Computed values

formula & method & remark & result \\
\hline
SrHfO3/Ba0.5Ca0.5SnO3 on Ba0.5Ca0.5SnO3(001) & a dielectric-dependent hybrid + SOC & - & hole barrier from the first layer into the second 0.248 eV; computed first layer's gap 6.383 eV; computed second layer's gap 4.005 eV \\
NaTaO3/KTaO3 on AgTa0.75Nb0.25O3(001) & a dielectric-dependent hybrid + SOC & - & hole barrier from the first layer into the second -0.048 eV; computed first layer's gap 4.349 eV; computed second layer's gap 3.831 eV \\
BaTiO$_{3}$–AgNb$_{0.25}$Sb$_{0.75}$O$_{3}$ heterointerface, strained to SrTiO$_{3}$ (001) & a dielectric-dependent hybrid + SOC & - & hole barrier from the first layer into the second -0.236 eV; computed first layer's gap 3.203 eV; computed second layer's gap 2.290 eV \\
LaGaO$_{3}$–Sr$_{0.5}$Pb$_{0.5}$TiO$_{3}$ heterointerface, strained to SrTiO$_{3}$ (001) & a dielectric-dependent hybrid + SOC & - & hole barrier from the first layer into the second -1.176 eV; computed first layer's gap 5.777 eV; computed second layer's gap 2.535 eV \\
β-Al$_{0.5}$Ga$_{1.5}$O$_{3}$–β-Al$_{0.75}$In$_{0.25}$GaO$_{3}$ heterointerface, strained to β-Al$_{0.5}$Ga$_{1.5}$O$_{3}$ ($\bar{2}$01) & a dielectric-dependent hybrid + SOC & this method failed a lab check: barrier for holes & hole barrier from the first layer into the second -0.108 eV \\
PbSnO$_{3}$–KNbO$_{3}$ heterointerface, strained to PbSnO$_{3}$ (001) & a dielectric-dependent hybrid + SOC & - & hole barrier from the first layer into the second 0.321 eV; computed first layer's gap 3.003 eV; computed second layer's gap 2.748 eV \\
Ba0.5Ca0.5HfO3/PbZrO3 on LaInO3(001) & a dielectric-dependent hybrid + SOC & - & hole barrier from the first layer into the second -1.196 eV; computed first layer's gap 6.078 eV; computed second layer's gap 3.536 eV \\
β-Al$_{1.25}$In$_{0.25}$Ga$_{0.5}$O$_{3}$–β-Al$_{0.5}$Ga$_{1.5}$O$_{3}$ heterointerface, strained to β-Al$_{0.5}$Ga$_{1.5}$O$_{3}$ ($\bar{2}$01) & a dielectric-dependent hybrid + SOC & this method failed a lab check: barrier for holes & hole barrier from the first layer into the second -0.050 eV \\